At the SOGGA level, V<sub>Se</sub> (q = 0) in lithium thallium aluminum selenide Li<sub>2</sub>TlAlSe<sub>4</sub> [No. 82] (32-atom supercell, referenced to the pure elements) (remark: doubtful: it includes the strain energy of another functional's geometry) shows a formation energy of 1.96 eV.
According to DFT (PBEsol), the (100) surface of MoGeSi [P4/nmm] (6.8 Å film) has a DOS within ~0.2 eV of E<sub>F</sub> of 0.446 states/eV per atom.
At the HISS level, half-Heusler MgNiSb [No. 216] shows a DOS within ~0.4 eV of E<sub>F</sub> of 0.342 states/eV per atom.
According to WC, Na<sub>2</sub>ScSbSe<sub>2</sub>S<sub>2</sub> [No. 10] has a volume per atom of 22.6 Å^3/atom.
At the LAK level, Hf<sub>Zr</sub> in Zr-Nb-V compound ZrNbV<sub>4</sub> [No. 216] (1-in-4 replacement) shows a DOS within ~0.4 eV of E<sub>F</sub> of 1.662 states/eV per atom.
At the evGW0@r2SCAN level, the Mg<sub>8</sub>SiSn<sub>3</sub> (111) surface [No. 221] (thickness t = 3.8 Å) shows a calculated bandgap of 1.30 eV.
According to r2SCAN meta-GGA, Ir<sub>Co</sub> in Nb-Co-Cu compound NbCo<sub>4</sub>Cu [No. 216] (1-in-16 replacement) has an energy of substitution of -0.36 eV.
According to r2SCAN+SOC, the Nb-Ru-Al compound NbRu<sub>3</sub>Al<sub>2</sub> [No. 123] has a DOS within ~0.4 eV of E<sub>F</sub> of 0.418 states/eV per atom.
According to DFT (PBEsol), the Mn-Fe-Ni-Ga compound MnFeNi<sub>5</sub>Ga [No. 38] has a calculated bandgap of 0.00 eV.
According to PET-OMat-S (machine-learned potential), the (110) surface plane of W-Mo-Cr compound W<sub>3</sub>MoCr<sub>2</sub> [No. 123] (thickness t = 4.3 Å) has a surface energy of 2.91 J/m².
According to PET-OMat-S (machine-learned potential), the Ag-Ni-Pd-Sn compound AgNiPd<sub>3</sub>Sn [No. 160] has a volume per atom of 16.6 Å^3/atom.
At the DFT (PBEsol) level, the (010) surface of CoPdAu2Sn4 [C2/m] (8.3 Å film) shows a calculated bandgap of 0.00 eV.
At the B3LYP level, V<sub>Te</sub> (q = 0) (site 3 of 9) in InSb<sub>5</sub>Te<sub>9</sub> [No. 156] (periodic cell with 45 atoms) shows a calculated widest gap in the density of states around E<sub>F</sub> of 0.822 eV and a calculated HOMO-LUMO gap of 0.822 eV.
According to r2SCAN meta-GGA, the (11-20) surface of KZn4P3 [R-3m] (4.0 Å film) has a surface energy of 0.50 J/m².
According to r2SCAN meta-GGA, V<sub>Si</sub> (q = 0) (next to 1 Ge and 3 Si) in GeSi<sub>3</sub> [No. 25] (periodic cell with 32 atoms) has a calculated HOMO-LUMO gap of 0.000 eV.
At the DD-r2SCANH level, In<sub>Pb</sub> in francium lead fluoride FrPbF<sub>3</sub> [No. 161] (1-in-6 replacement) (remark: doubtful) shows a calculated widest gap in the density of states around E<sub>F</sub> of 2.532 eV.
At the HSE06 hybrid DFT level, the (110) surface plane of Mg-Y-Au compound MgYAu<sub>2</sub> [No. 123] (thickness t = 4.8 Å) (remark: doubtful) shows a DOS within ~0.2 eV of E<sub>F</sub> of 0.625 states/eV per atom.
At the SCAN level, CaAgRhH6 [F-43m] shows a calculated widest gap in the density of states around E<sub>F</sub> of 2.561 eV and a calculated HOMO-LUMO gap of 2.561 eV.
At the DFT (PBEsol) level, Ir<sub>Co</sub> (next to 8 Si) in molybdenum cobalt silicide MoCo<sub>3</sub>Si<sub>5</sub> [No. 119] (1-in-12 replacement) shows a DOS within ~0.4 eV of E<sub>F</sub> of 0.293 states/eV per atom.
According to DFT (PBEsol), Mo<sub>Ta</sub> in Ta-Au compound TaAu<sub>5</sub> [No. 38] (1-in-6 replacement) has an energy of substitution of 0.83 eV.
At the HSE06 hybrid DFT level, the KNO<sub>2</sub> (010) surface [No. 14] (thickness t = 14.3 Å) shows a calculated bandgap of 4.24 eV.
At the r2SCAN meta-GGA level, Bi substituting for Ge in Si2GeSn [P-3m1] (1 in 8) shows a lattice parameter a of 4.126 angstrom, a c-axis lattice parameter of 13.45 angstrom, an average distance from the impurity site to the 4 nearest atoms of 2.705 angstrom and an atomic volume change ΔΩ/Ω<sub>0</sub> of 2.407 %.
According to r2SCAN meta-GGA, In<sub>Pt</sub> in MoPt2-type WPt<sub>2</sub> (5.56% In doping) has a lattice parameter a of 2.778 angstrom, a unit-cell edge length b of 3.987 angstrom, a c-axis lattice parameter of 8.313 angstrom, an average distance from the impurity site to the 12 nearest atoms of 2.826 angstrom and an atomic volume change ΔΩ/Ω<sub>0</sub> of 1.158 %.
According to r2SCAN meta-GGA, the zinc aluminum oxide Zn<sub>3</sub>Al<sub>2</sub>O<sub>6</sub> [No. 160] has a lattice parameter a of 3.100 angstrom and a c-axis lattice parameter of 41.40 angstrom.
At the MACE-MPA-0 (machine-learned potential) level, the yttrium nickel nitride Y<sub>2</sub>NiN<sub>2</sub> [No. 139] shows a volume per atom of 14.4 Å^3/atom.
At the HSE06 hybrid DFT level, Ba<sub>Zn</sub> (q = 0) in barium zinc chromium oxide BaZnCr<sub>2</sub>O<sub>8</sub> [No. 148] (periodic cell with 48 atoms) shows a calculated widest gap in the density of states around E<sub>F</sub> of 4.129 eV and a calculated HOMO-LUMO gap of 4.129 eV.
According to DFT-LDA, Al<sub>In</sub> in rocksalt InAs [No. 225] (1-in-16 replacement) (remark: doubtful) has a DOS within ~0.4 eV of E<sub>F</sub> of 0.546 states/eV per atom.
According to r2SCAN meta-GGA, V<sub>Si</sub> (q = 0) in titanium tungsten silicide TiWSi [No. 62] (periodic cell with 24 atoms) has a DOS within ~0.4 eV of E<sub>F</sub> of 0.502 states/eV per atom.
According to DFT (PBEsol), the (11-20) surface plane of Mo-Ru compound Mo<sub>3</sub>Ru<sub>5</sub> [No. 187] (thickness t = 5.5 Å) has a DOS within ~0.2 eV of E<sub>F</sub> of 1.181 states/eV per atom.
According to SevenNet-0 (machine-learned potential), the strontium nickel palladium selenide Sr<sub>4</sub>NiPd<sub>3</sub>Se<sub>8</sub> [No. 12] has an aggregate shear-wave velocity V<sub>S</sub> of 1.583 km s⁻¹ and a Θ<sub>D</sub> (elastic) of 178.1 K.
According to MS-B86bl, the indium silver arsenide InAgAs<sub>2</sub> [No. 2] has a volume per atom of 22.5 Å^3/atom.
At the HSE06 hybrid DFT level, the (010) surface plane of magnesium zinc oxide MgZn<sub>2</sub>O<sub>3</sub> [No. 9] (thickness t = 14.5 Å) shows an E<sub>vac</sub> − E<sub>CBM</sub> of 3.24 eV.